| compound | method | remark | result |
|---|---|---|---|
| Tb on an AlN(10-10) substrate | r2SCAN with HSE06 band edges | this method failed its lab check; 4f levels left out | Φ_Bn 2.17 eV; Φ_Bp 3.44 eV |
| P-6m2 WN(0001) on Pnma BaI2(001) | r2SCAN+rVV10 | - | shortest interatomic distance across the interface 2.83 Å; interfacial dipole energy 2.25 eV |
| tetragonal CuGaSe2(110)/tetragonal Ga2AsP(100) [zincblende (110)] stack | HSE06 | not checked against measurements | valence band offset of CuGaSe2 with respect to Ga2AsP -0.10 eV; conduction band offset of CuGaSe2 with respect to Ga2AsP -0.50 eV |
| CuAl on Si(001) | r2SCAN with HSE06 band edges | this method failed its lab check | Φ_Bn 0.59 eV; Φ_Bp 0.53 eV |